Calculated properties

We ran PBE+D3(BJ) on AlBNAs [P-6m2] and found that its atomic volume is 14.9 Å3/atom.
We ran CHGNet 0.3.0 (machine-learned potential) on NbW₂Si₆ [No. 69] (-2% uniaxial strain along [001]) and found that its atomic volume is 14.0 Å3/atom.
We ran PBE on Pt3Hg3Ga2 [Pm] and found that its atomic volume is 21.0 Å3/atom.
We ran PET-MAD-S 1.6 (machine-learned potential) on ZrTiN2 [R-3m] (+1.6% biaxial strain in the (0001) plane) and found that its atomic volume is 11.0 Å3/atom.